DFT results

* cubic Fe12Mn3Ni in Pm-3m: hybrid DFT (HSE06) calculated E_gap 0.0 eV
* tetragonal Cs4RbAuO2S in P4/mmm: DFT (r2SCAN) heat of formation -1.2 eV/atom